DFT results

a stack of SiO2 on Si(001) (model 3) (interface no. 1) was studied in HSE06 (remark: one small model of the interface; this method missed its lab check), where its valence band offset, E$_{VBM}$(Si) − E$_{VBM}$(a-SiO$_{2}$) equals 3.43 eV and its conduction band offset (CBO) of amorphous SiO$_{2}$ relative to Si, positive if the amorphous SiO$_{2}$ CBM is higher equals 2.92 eV. Within rev-vdW-DF2, the MoSe$_{2}$(1L)/In$_{2}$S$_{3}$(1L) stack (polar In$_{2}$S$_{3}$, α-In$_{2}$Se$_{3}$ prototype) (2×2 MoSe$_{2}$ on the tetrahedral side of a √3×√3 polar layer strained to match, 30° twist, P toward MoSe$_{2}$) (remark: not checked against measurements) is found to have an E$_{VBM}$(MoSe$_{2}$) − E$_{VBM}$(polar layer) of 0.065 eV, a top of the MoSe$_{2}$ valence band referred to the vacuum level under the polar layer of -7.006 eV, a conduction band edge difference (MoSe$_{2}$ minus polar layer) of 0.307 eV and a conduction band minimum of MoSe$_{2}$ relative to the vacuum level below the polar layer of -5.479 eV. Within HSE06, a stack of SiO2 on Si0.5Ge0.5(001) strained to Si (interface 1) (remark: one small model of the interface; the alloy is an ordered stand-in; this method missed its lab check) is found to have a valence band offset, E$_{VBM}$(Si$_{0.5}$Ge$_{0.5}$) − E$_{VBM}$(a-SiO$_{2}$) of 3.99 eV and a conduction band offset, E$_{C}$(a-SiO$_{2}$) − E$_{C}$(Si$_{0.5}$Ge$_{0.5}$) of 2.74 eV. a heterobilayer with MoS$_{2}$ on top of polar CuInP$_{2}$Se$_{6}$ (2×2/1×1 stack, matching strain applied to the polar layer, its Cu-free side facing MoS$_{2}$ and its polarization P pointing away) was studied in optB86b-vdW (remark: not checked against measurements), where its E$_{VBM}$(MoS$_{2}$) − E$_{VBM}$(polar layer) equals -0.305 eV, its top of the MoS$_{2}$ valence band referred to the vacuum level under the polar layer equals -5.668 eV, its conduction band edge difference (MoS$_{2}$ minus polar layer) equals 0.394 eV and its conduction band minimum of MoS$_{2}$ relative to the vacuum level below the polar layer equals -3.929 eV. Within r2SCAN, a stack of amorphous Al2O3 on ZnO(11-20) (interface 2) (remark: one small model of the interface; the same calculation in HSE06 missed its lab check) is found to have a valence band offset, E$_{VBM}$(ZnO) − E$_{VBM}$(a-Al$_{2}$O$_{3}$) of 0.70 eV and a conduction band offset, E$_{C}$(a-Al$_{2}$O$_{3}$) − E$_{C}$(ZnO) of 2.44 eV. Within r2SCAN, coherently strained In$_{0.5}$Al$_{0.5}$As on In$_{0.5}$Ga$_{0.5}$As(001) (interface no. 1) (remark: the alloy is an ordered stand-in; the same calculation in HSE06 missed its lab check) is found to have a valence band offset (VBM of In0.5Ga0.5As less that of In0.5Al0.5As) of 0.22 eV. Within r2SCAN+rVV10, the WSe$_{2}$(1L)/In$_{2}$S$_{3}$(1L) stack (polar In$_{2}$S$_{3}$, α-In$_{2}$Se$_{3}$ prototype) (2×2 WSe$_{2}$ on the tetrahedral side of a √3×√3 polar layer strained to match, 30° twist, P toward WSe$_{2}$) (remark: not checked against measurements) is found to have an E$_{VBM}$(WSe$_{2}$) − E$_{VBM}$(polar layer) of 0.316 eV, a top of the WSe$_{2}$ valence band referred to the vacuum level under the polar layer of -7.020 eV, a conduction band edge difference (WSe$_{2}$ minus polar layer) of 0.285 eV and a conduction band minimum of WSe$_{2}$ relative to the vacuum level below the polar layer of -5.324 eV. Within HISS, a stack of h-BN on monolayer MoS2 (interface 2) (remark: the same calculation in HSE06 missed its lab check) is found to have a valence band offset (VBM of monolayer MoS2 less that of h-BN) of 0.66 eV and a conduction band offset (CBM of h-BN less that of monolayer MoS2) of 3.44 eV.